| Compound | System | Method | Remark | Result |
|---|---|---|---|---|
| O at the Σ5 (310)[001] symmetric tilt grain boundary in fcc Al | interstitial, 0.99 solute atoms per nm² | r²SCAN + Landauer transport | this method missed its lab check on pure metals' clean boundaries; may not be converged | excess specific resistance relative to the clean boundary 0.063 fΩ m²; specific resistance 0.409 fΩ m²; mean electron reflectivity 37.0 %; Landauer conductance per unit area 0.9047 ×10¹⁵ S/m² |
| a-GaZnO (Ga:Zn = 5:1) | Ga atom (bonded to 4 O; 3.62 Å from the defect) at interstitial H (charge -1; as H on metal; nearest metals Ga at 1.6 Å, Ga at 1.6 Å, Ga at 2.9 Å, Ga at 3.0 Å and Ga at 3.3 Å) | r2SCAN | such values missed their lab check; a learned potential made the glass; usually not the lowest form at this charge; the sign means little, as η is near 1 | gallium-71 quadrupolar coupling C_Q -18.9 MHz; asymmetry parameter η of the electric field gradient tensor 0.98 |
| an extra Co atom in amorphous Y2Si2O7 | charge +1, Fermi level at mid-gap, mean over cells' lowest sites | r²SCAN+rVV10 on r²SCAN geometries | not checked against measurements; a learned potential made the glass | E_sol (ref. bulk Co) 1.46 eV; formation energy with μ_Co set to the energy of an isolated Co atom -3.43 eV |
| Si-Si bond oxidation of SiF3-Si(SiH3)(GeH3)2 (SiGe cluster model) by peracetic acid in aqueous solution | extra explicit H2O: 3, etchant: 1 mol/L, reaction type: multistep oxidation | r²SCAN-D4/SMD//B3LYP-D4 | this method missed its lab check | ΔG‡ at 25 °C (maximum rise in G from the reactants or any prior minimum) 31.0 kJ mol⁻¹; lg(k/s⁻¹) per bond from Eyring theory at 25 °C and c(etchant) = 1 mol/L 7.4 |